Calculated properties

TM gives TiAl3Co2Cu4 (Amm2) (remark: doubtful: it includes the strain energy of another functional's geometry) a mixing energy relative to Ti$_{2}$CoCu$_{2}$ and Al$_{2}$CoCu$_{2}$ in the I4/mmm structure of -44.69 meV/atom.